Computed values

With r2SCAN+SOC, we obtain for ordered PtSe₁.₂Te₀.₈ in P3m1, trigonal (+2.25% axial strain in the [11-20] direction) an average DOS within approximately ±0.4 eV of the Fermi level of 0.316 states/eV per atom.
With r²SCAN, we obtain for MnAl2 in P6/mmm (remark: not the ground state) an average DOS within approximately ±0.4 eV of the Fermi level of 0.548 states/eV per atom, a near-EF spin polarization of -22.78 %, a highest phonon frequency at q = 0 for the cell used in the calculation of 401.6 cm^-1 and a largest atomic spin magnetic moment of 3.526 Bohr magnetons.
Calculations on Fe3ZnC in Pm-3m with PBEsol yield an average DOS within approximately ±0.4 eV of the Fermi level of 0.842 states/eV per atom, a near-EF spin polarization of -46.33 % and a largest atomic spin magnetic moment of 1.359 Bohr magnetons.
With LDA, we obtain for NbCo₅ in Cmmm, orthorhombic an average DOS within approximately ±0.4 eV of the Fermi level of 1.239 states/eV per atom, a near-EF spin polarization of -29.35 % and a largest atomic spin magnetic moment of 1.215 Bohr magnetons.
With r²SCAN, we obtain for TaNbWC3 in Fmm2 an average DOS within approximately ±0.4 eV of the Fermi level of 0.378 states/eV per atom.
Calculations on Hf2WPd in Cmmm with SOGGA yield an average DOS within approximately ±0.4 eV of the Fermi level of 0.684 states/eV per atom.
Calculations on Ta4Cu2Ni in Cmmm with OFR2 yield an average DOS within approximately ±0.4 eV of the Fermi level of 0.889 states/eV per atom and an excess enthalpy over a mechanical mixture of P6/mmm Ta₄Cu₃ and P6/mmm Ta₄Ni₃ of 16.18 meV per atom.
Calculations on ScZrCoZn in P4mm, tetragonal with LDA+SOC yield an average DOS within approximately ±0.4 eV of the Fermi level of 0.897 states/eV per atom and a largest atomic spin magnetic moment of 0.003 Bohr magnetons.
With PBEsol, we obtain for Al₃Rh₃NiPd₂Zn₃ in Imm2, orthorhombic an average DOS within approximately ±0.4 eV of the Fermi level of 0.388 states/eV per atom and a highest phonon frequency at q = 0 for the cell used in the calculation of 314.2 cm^-1.
With PBEsol, we obtain for Pt₅Ge in P-1, triclinic an average DOS within approximately ±0.4 eV of the Fermi level of 0.848 states/eV per atom.
With N12, we obtain for La2MgScNi4Ga4 in C2/m an average DOS within approximately ±0.4 eV of the Fermi level of 0.773 states/eV per atom.
Calculations on MgCr₂O₅ in Cmcm, orthorhombic (lattice fixed to that of MgV₂O₅) with PBEsol+U yield an average DOS within approximately ±0.4 eV of the Fermi level of 0.289 states/eV per atom, a near-EF spin polarization of 100 % and a largest atomic spin magnetic moment of 1.777 Bohr magnetons.
With LDA, we obtain for ordered Ba₀.₅Sr₀.₅NbO₃ in Fm-3m, cubic an average DOS within approximately ±0.4 eV of the Fermi level of 0.239 states/eV per atom, a shear modulus (VRH average) of 94.35 GPa, a VRH Young's modulus of 244.7 GPa, a Voigt-Reuss-Hill Poisson ratio ν_VRH of 0.297, a longitudinal acoustic velocity (polycrystalline average) of 7.167 km s⁻¹ and a S-wave velocity of the polycrystalline material of 3.853 km s⁻¹.
With PBEsol, we obtain for Hf₂ZrGa₃Al₆ in Fmmm, orthorhombic an average DOS within approximately ±0.4 eV of the Fermi level of 0.314 states/eV per atom, a shear modulus (VRH average) of 87.65 GPa, a VRH Young's modulus of 208.9 GPa, a highest phonon frequency at q = 0 for the cell used in the calculation of 339.1 cm^-1, an excess enthalpy over a mechanical mixture of I4/mmm HfGaAl₂ and I4/mmm ZrGaAl₂ of -0.010 meV per atom and a Voigt-Reuss-Hill Poisson ratio ν_VRH of 0.192.
Measurements on FePd3 (Pm-3m) find an ordered moment of 2.73 μB (Cu3Au type, for Fe, 300 K, neutron diffraction and magnetization). With r²SCAN, we obtain for L12 FePd3 in Pm-3m an average DOS within approximately ±0.4 eV of the Fermi level of 0.707 states/eV per atom, a near-EF spin polarization of -46.11 %, a highest phonon frequency at q = 0 for the cell used in the calculation of 256.2 cm^-1 and a largest atomic spin magnetic moment of 3.575 Bohr magnetons.
With SCAN, we obtain for ordered PbGe₀.₅Si₄.₅ in P3m1, trigonal an average DOS within approximately ±0.4 eV of the Fermi level of 0.180 states/eV per atom.
With WC, we obtain for Sc2BN3 in C2/m an average DOS within approximately ±0.4 eV of the Fermi level of 0.137 states/eV per atom.
Calculations on Ti₆AlIn₂N₃ in C2/m, monoclinic with LDA yield an average DOS within approximately ±0.4 eV of the Fermi level of 0.540 states/eV per atom.
Calculations on HfVSn in I4/mmm, tetragonal with AM05 yield an average DOS within approximately ±0.4 eV of the Fermi level of 0.709 states/eV per atom.
With BLYP, we obtain for In₆N₃PAs₂ in P31m, trigonal an average DOS within approximately ±0.4 eV of the Fermi level of 0.145 states/eV per atom.
Calculations on Ti₂V₄CN₅ in P3m1, trigonal (lattice fixed to that of Ti₂W₄CN₅) with PBEsol yield an average DOS within approximately ±0.4 eV of the Fermi level of 0.549 states/eV per atom, a near-EF spin polarization of 0.24 % and a largest atomic spin magnetic moment of 0.476 Bohr magnetons.
Calculations on Zr₄Ti₃NbGe₄ in I-42m, tetragonal with vdW-DF2 yield an average DOS within approximately ±0.4 eV of the Fermi level of 0.827 states/eV per atom and an excess enthalpy over a mechanical mixture of P4/nmm ZrTiGe and P4/nmm ZrNbGe of -5.019 meV per atom.
Calculations on Cs₄CuAu₂Ag in Pmm2, orthorhombic with AM05 yield an average DOS within approximately ±0.4 eV of the Fermi level of 0.259 states/eV per atom and an excess enthalpy over a mechanical mixture of Pmm2 Cs₄Au₃Ag and Pmm2 Cs₄Cu₃Ag of -11.05 meV per atom.
With LDA, we obtain for Cr₈Al₃B in P422, tetragonal (lattice fixed to that of W₈Al₃B) an average DOS within approximately ±0.4 eV of the Fermi level of 0.883 states/eV per atom.